{"formula": "MgHgTe2", "sg": "P3m1", "case": "(11-20) surface, 4.6 Å film", "xc": "r2SCAN", "surface energy per unit area [J m⁻²]": 0.21}
{"formula": "Cu₂TlCsCl₄(0 1 0) surface", "sg": "I222, no. 23", "case": "d_slab = 7.9 Å", "xc": "vdW-DF2", "remark": "doubtful: it includes the strain energy of another functional's geometry", "surface energy per unit area [J m⁻²]": 0.17}
{"formula": "AlAg₅La₆(0 1 0) surface", "sg": "Cmmm, no. 65", "case": "d_slab = 8.0 Å", "xc": "r2SCAN", "surface energy per unit area [J m⁻²]": 0.78}
{"formula": "ferrous pyrophosphate(0 1 0) surface", "sg": "P2₁/c, no. 14", "case": "d_slab = 4.9 Å", "xc": "GAM", "remark": "doubtful: it includes the strain energy of another functional's geometry", "surface energy per unit area [J m⁻²]": 0.51}
{"formula": "CoAl2Si2", "sg": "C2/m", "case": "(010) surface, 3.7 Å film", "xc": "vdW-DF3-opt1", "remark": "doubtful: it includes the strain energy of another functional's geometry", "surface energy per unit area [J m⁻²]": 1.63}
{"formula": "AlBa₂(0 1 0) surface", "sg": "C2/m, no. 12", "case": "d_slab = 9.1 Å", "xc": "LDA", "remark": "doubtful: it includes the strain energy of another functional's geometry", "surface energy per unit area [J m⁻²]": 0.35}
{"formula": "W2RuPt", "sg": "I4/mmm", "case": "(100) surface, 3.9 Å film", "xc": "HSE06", "remark": "doubtful: it includes the strain energy of another functional's geometry", "surface energy per unit area [J m⁻²]": 3.26}
{"formula": "PdMoTiZr(1 1 0) surface", "sg": "F4̄3m, no. 216", "case": "d_slab = 4.5 Å", "xc": "r2SCAN", "surface energy per unit area [J m⁻²]": 1.92}
{"formula": "Mg5SSe4", "sg": "Immm", "case": "(010) surface, 10.8 Å film", "xc": "r2SCAN", "surface energy per unit area [J m⁻²]": 0.41}
{"formula": "YKO₂(112̄0) surface", "sg": "P6₃/mmc, no. 194", "case": "d_slab = 8.6 Å", "xc": "LDA", "remark": "doubtful: it includes the strain energy of another functional's geometry", "surface energy per unit area [J m⁻²]": 1.27}
{"formula": "L10 CoNi", "sg": "P4/mmm", "case": "(110) surface, 6.9 Å film", "xc": "SevenNet-l3i5 (machine-learned potential)", "surface energy per unit area [J m⁻²]": 2.68}
{"formula": "In₂AgAsSe₂(1 0 0) surface", "sg": "I4̄m2, no. 119", "case": "d_slab = 10.7 Å", "xc": "r²SCAN+D3(BJ)-ATM", "surface energy per unit area [J m⁻²]": 0.57}
{"formula": "Pt₂CoZr(1 0 0) surface", "sg": "I4/mmm, no. 139", "case": "d_slab = 3.9 Å", "xc": "EAM (force field)", "surface energy per unit area [J m⁻²]": 2.20}
{"formula": "TiBa₂Se₄(1 0 0) surface", "sg": "I4/mmm, no. 139", "case": "d_slab = 4.9 Å", "xc": "optB88-vdW", "remark": "doubtful: it includes the strain energy of another functional's geometry", "surface energy per unit area [J m⁻²]": 0.43}
{"formula": "Sc2Se2Te", "sg": "Immm", "case": "(100) surface, 3.9 Å film", "xc": "PET-OMAD-S (machine-learned potential)", "surface energy per unit area [J m⁻²]": 0.66}
{"formula": "AgPd₂La₃(112̄0) surface", "sg": "R3̄c, no. 167", "case": "d_slab = 7.7 Å", "xc": "vdW-DF2", "remark": "doubtful: it includes the strain energy of another functional's geometry", "surface energy per unit area [J m⁻²]": 0.68}